GAM predicts that a (001) slab of clinocervantite (antimony tetroxide) (film thickness 3.9 Å) has a work function of 6.06 eV.

r²SCAN gives the (110) TiNb₂Cu surface [P4mm, No. 99] (film thickness 9.2 Å) a work function of 4.41 eV.

HISS predicts that the (010) surface of Ca3YZr2N6 [C2/m] (10.0 Å film) has a work function of 4.18 eV.

HSE03 predicts that a (100) film of LaRhPdSbAs (thickness: approx. 9 Å, indexing: ordered cell, substitution: Cu for outermost Rh) has a work function of 4.11 eV.

AM05 gives the (001) Fe₃Co₄ surface [I4/mmm, No. 139] (film thickness 9.8 Å) a work function of 3.72 eV.

GGA-PBEsol predicts that the (100) surface of Fe2Sn13 [P-1] (13.6 Å film) has a work function of 4.22 eV.

LDA gives a (101) film of TaIr (about 11 Å thick ({210} on the underlying cubic axes), with Rh for the outermost Ir) a work function of 4.44 eV.

LDA gives the (100) NbPd surface [C2/m, No. 12] (film thickness 4.5 Å) a work function of 4.66 eV.